First-principles data

| formula | case | functional | Si–Sb(leaving group) Wiberg bond index | central Si atomic charge (IAO) [e] | q_IAO(leaving Sb) [e] | highest occupied MO energy [eV] | orbital energy of the possibly diffuse LUMO [eV] |
|---|---|---|---|---|---|---|---|
| solute Si(OH)₃-SbH₂ in liquid H2O | starting structure, before any attack on the bond at the dash | ωB97M-V/SMD//B3LYP-D4 | 0.91 | 1.55 | 0.13 | -8.813 | 0.687 |